Simulation summary

## MoS2 (0001) (R3m) with a V2AlC (0001) (P63/mmc) overlayer
r²SCAN+rVV10 with HSE06 band edges results
remark: this method failed a lab check: a barrier's change between two metals on one substrate
n-type Schottky barrier: 0.69 eV
p-type Schottky barrier: 0.72 eV

## Ba3Nb2O8 (0001) (R-3m) on top of GeTe (100) (Fm-3m)
r²SCAN+rVV10 results
work per unit area to separate the interface into two free surfaces: 0.33 J/m2
minimum atom–atom distance between film and substrate: 3.47 angstrom
interface dipole Δ: -0.80 eV

## BaNiO3 (10-10) (P63/mmc) with an In (101) (I4/mmm) overlayer
r²SCAN+rVV10 with HSE06 band edges results
remark: this method failed a lab check: a barrier's change between two metals on one substrate
n-type Schottky barrier: 0.55 eV
p-type Schottky barrier: 2.65 eV

## NaTaO3/KNbO3 heterojunction on a (001) NaTaO3 substrate
a dielectric-dependent hybrid+SOC results
valence-band offset (first layer minus the second layer): -0.300 eV
calculated bandgap of the first layer: 4.481 eV
calculated bandgap of the second layer: 2.997 eV

## Ti3SiC2 (10-12) (P63/mmc) on top of Ba2ZrO4 (001) (I4/mmm)
r²SCAN+rVV10 results
minimum atom–atom distance between film and substrate: 1.88 angstrom
interface dipole Δ: 2.42 eV

## Ti3AlC2 (0001) (P63/mmc) on top of SrTiN2 (001) (P4/nmm)
r²SCAN+rVV10 results
remark: this method failed a lab check: work of separation
work per unit area to separate the interface into two free surfaces: 1.01 J/m2

## PbHf0.25Ti0.75O3/LaGa0.25Sc0.75O3 heterojunction on a (001) LaGa0.25Sc0.75O3 substrate
a dielectric-dependent hybrid+SOC results
valence-band offset (first layer minus the second layer): 0.983 eV
calculated bandgap of the first layer: 2.501 eV
calculated bandgap of the second layer: 6.390 eV

## LaOS (110) (Cmce)/Pr2O2Se (0001) (P-3m1) heterointerface
r²SCAN+rVV10 with HSE06 band edges results
remark: 4f levels left out
valence-band offset (film minus the substrate): 0.49 eV
conduction-band offset (film minus the substrate): 0.00 eV

## InP/InAs0.125P0.875 on InP(001)
HSE06+SOC results
conduction-band offset (second layer minus the first layer): -0.058 eV
valence-band offset (first layer minus the second layer): -0.092 eV
calculated bandgap of the first layer: 1.384 eV
calculated bandgap of the second layer: 1.234 eV

## Nb5N6 (10-10) (P63/mcm) on top of Si (100) (Fd-3m)
r²SCAN+rVV10 results
minimum atom–atom distance between film and substrate: 1.80 angstrom
interface dipole Δ: -1.14 eV

## a-Si0.7Hf0.3O1.71N0.19/Si interface
DFT-r2SCAN results
remark: a learned potential made the glass; this method failed its lab check
gate dielectric density: 3.913 g/cm3
ε_inf (insulator): 2.648

## GaP (100) (F-43m)/ZnSnP2 (100) (I-42d) heterointerface, lattice match 3
DFT-HSE06 results
remark: not checked against measurements
valence-band offset (film minus the substrate): -0.18 eV
conduction-band offset (film minus the substrate): 0.32 eV